Calculated properties

## wurtzite ZnS (space group P63mc)
HSE06 results
E_f: -0.96 eV atom⁻¹
observed: ZnS (zincblende, F-43m): formation enthalpy -206 kJ/mol (298.15 K)